Formula & Space group & Case & Theory & ΔV/V [%] \\
\hline
MoNbN$_{2}$ & P$\bar{6}$m2 & at p = 2.5 GPa & r2SCAN & -0.735 \\
Al$_{2}$Nb$_{3}$Hf$_{3}$C$_{4}$ & P3m1 & at p = 4 GPa & r2SCAN & -2.034 \\
HgPbSSe & R3m & at p = 3 GPa & rev-vdW-DF2 & -6.928 \\
tetragonal GeO$_{2}$ & - & at p = 2.5 GPa & PBEsol & -1.070 \\
NaEuZn2 & P4/mmm & at 1 GPa & PBE & -4.173 \\
NaBrF & I4/mmm & at p = 3 GPa & LDA & -6.665 \\
ordered In$_{0.4}$Al$_{0.6}$P$_{0.4}$As$_{0.6}$ & R3m & at p = 8 GPa & r2SCAN & -8.691 \\
Mo$_{2}$WC$_{3}$ & P$\bar{6}$m2 & at p = 3 GPa & PBEsol & -0.766 \\